First-principles data

| compound | space group | case | method | remark | result |
|---|---|---|---|---|---|
| NaB3 | P4/mbm | substitutional germanium on the boron site (Ge_B) | a hydrogen-like model (on r2SCAN's band mass) | a hydrogen-like estimate | defect's donor level, below the conduction-band bottom 0.09 eV; defect's deepest level, from the nearer band edge 0.09 eV |
| post-perovskite magnesium metagermanate | - | substitutional scandium on the magnesium site (Sc_Mg) | r2SCAN, against HSE06's band edges | - | defect's donor level, below the conduction-band bottom 0.02 eV; defect's deepest level, from the nearer band edge 0.02 eV |
| La3InO6 | Cmc21 | interstitial N | r2SCAN, against HSE06's band edges | - | defect's donor level, below the conduction-band bottom 2.06 eV; defect's acceptor level, above the valence-band top 2.31 eV; defect's deepest level, from the nearer band edge 2.06 eV |
| Ba2ErBiO6 | C2/m | substitutional vanadium on the bismuth site | r2SCAN, against HSE06's band edges | 4f levels left out | defect's donor level, below the conduction-band bottom 2.47 eV |
| AgIn2AsS2 | I-4m2 | interstitial Cl | r2SCAN+rVV10, against HSE06's band edges | - | defect's donor level, below the conduction-band bottom 0.21 eV; defect's acceptor level, above the valence-band top 0.59 eV; defect's deepest level, from the nearer band edge 0.21 eV |
| langasite-type strontium tantalum gallium silicate | - | copper in an interstitial position (Cu_i) | r2SCAN, against HSE06's band edges | - | defect's donor level, below the conduction-band bottom 1.03 eV; defect's deepest level, from the nearer band edge 2.29 eV; defect's acceptor level, above the valence-band top 4.78 eV |
| AlTaO4 | C2/m | interstitial F | r2SCAN, against HSE06's band edges | - | defect's donor level, below the conduction-band bottom 4.13 eV; defect's deepest level, from the nearer band edge 1.61 eV; defect's acceptor level, above the valence-band top 1.61 eV |
| Cu2ZnGeTe3S | Cm | nickel in an interstitial position (Ni_i) | r2SCAN+rVV10, against HSE06's band edges | - | defect's donor level, below the conduction-band bottom 0.31 eV; defect's deepest level, from the nearer band edge 0.17 eV |